Computed values

Task: estimate the rev-vdW-DF2 result for the band of the symmetric C-H stretch of CH2 bonded to C and N (2 modes per cell) at the reacting site after the step O-H* + SiMe3(NEt2) → O-SiMe2(NEt2)* + CH4 on amorphous SiO₂ surface model (OH coverage = 4.1 nm⁻²) (1.5 nm² cell) (remark: such values missed their lab check in r2SCAN+rVV10; one small patch, and a learned potential made the glass; the product may have lower forms).
Answer: harmonic band position averaged over modes with intensities as weights 2920 1/cm